## C28H16Cu2F8N2O10 (P-1)
r2SCAN+rVV10 results
magnetic moment per atom: 0.0 μB/atom

## HfCoPtIn (F-43m, cubic)
r²SCAN results
magnetic moment per atom: 0.0 μB/atom

## Rb2Ce2HfS6 (C2/m, monoclinic)
r2SCAN+rVV10 results
magnetic moment per atom: 0.2 μB/atom

## NH4V(HPO3)2 (Cmc21)
r2SCAN+U+rVV10 results
magnetic moment per atom: 0.0 μB/atom

## La2NiGeO6 (P21/c, monoclinic)
r2SCAN+U results
magnetic moment per atom: 0.0 μB/atom

## NiPt3 (P4/mmm)
r²SCAN results
magnetic moment per atom: 0.5 μB/atom

## K2NpPuSe4 (P2/m, monoclinic)
r2SCAN+rVV10 results
magnetic moment per atom: 1.1 μB/atom

## Th(BH4)3 (Fm-3c, cubic)
r²SCAN results
magnetic moment per atom: 0.1 μB/atom

## CsEuZnO3 (Cmcm, orthorhombic)
r²SCAN results
magnetic moment per atom: 1.0 μB/atom

## LiSr2CoN2 (P42/mnm, tetragonal)
r²SCAN results
magnetic moment per atom: 0.3 μB/atom

## WCo2Ni6 (C2/m, monoclinic)
r²SCAN results
magnetic moment per atom: 0.5 μB/atom

## RbTlCoBr4 (P21/m)
r2SCAN+U+rVV10 results
magnetic moment per atom: 0.0 μB/atom

## MoFeAl (I4mm)
r²SCAN results
magnetic moment per atom: 0.0 μB/atom

## Sc5Cu (C2/m)
r²SCAN results
magnetic moment per atom: 0.2 μB/atom

## TiNi5Al4 (P4/mmm, tetragonal)
r²SCAN results
magnetic moment per atom: 0.0 μB/atom

## TiPdIn (Cmcm, orthorhombic)
r²SCAN results
magnetic moment per atom: 0.0 μB/atom